Simulation summary

## H abstraction from NH3* by Me-amd* yielding NH2* and HMe-amd* on the (0001) surface of ruthenium, HMe-amd: N,N'-dimethylacetamidine, Me-amd: N,N'-dimethylacetamidinate
r²SCAN+rVV10//rev-vdW-DF2 results
remark: not checked against measurements
ΔE of reaction with adsorbates at infinite separation: 0.17 eV

## bare Mo(110), reaction [C5H7O2]* + Mo(CO)6 → [C5H7O2]Mo(CO)5* + CO at a full inhibitor layer of acetylacetone (enol) (bound by Hacac → C5H7O2* + ½ H2; 3.3 per nm²), 1.54 nm² cell
rev-vdW-DF2//r²SCAN+rVV10 results
remark: not checked against measurements
reaction energy to the adsorbed products, relative to the separated reactants: 1.25 eV
reaction energy from the separated reactants to the separated products: 1.27 eV

## low-cristobalite SiO2(101) carrying 4.9 single (non-geminal) silanols per nm², reaction O-[C3H9Si]* + Ru(EtCp)2 → O-Ru(EtCp)* + [C3H9Si]EtCp (Ru(EtCp)2 = bis(ethylcyclopentadienyl)ruthenium) at a full inhibitor layer of (dimethylamino)trimethylsilane (bound by SiMe3(NMe2) + H* → SiC3H9* + C2H7N; 2.5 per nm²), less one molecule per cell,, in-plane cell area 1.63 nm²
rev-vdW-DF2//r²SCAN+rVV10 results
remark: not checked against measurements
reaction energy to the adsorbed products, relative to the separated reactants: 2.51 eV

## the reaction Ir(EtCp)(chd)* + O* → Ir(EtCp)* + cyclo[CH(O)CHCH2CH2CHCH]* on Ir(211), chd: 1,3-cyclohexadiene
rev-vdW-DF2 results
remark: this method puts whole depositions too far uphill
ΔE of reaction with adsorbates at infinite separation: -0.01 eV